First-principles data

crystal; space group; system; theory; result
NiSi2; Fm-3m, no. 225; F bound to the Si vacancy, fluorine with 1 Si and 1 Ni in its coordination shell; DFT-r2SCAN; "shortest fluorine-silicon distance 1.69 Å; shortest fluorine-nickel distance 2.05 Å; distance from F to the nearest ideal Si lattice site (vacant) 1.13 Å"
WSi2; I4/mmm, no. 139; F in an interstitial position, lowest-energy site, F coordinated by 1 Si and 1 W; DFT-r2SCAN; "shortest fluorine-silicon distance 1.57 Å; shortest fluorine-tungsten distance 1.98 Å; distance from F to the nearest ideal Si lattice site 0.93 Å"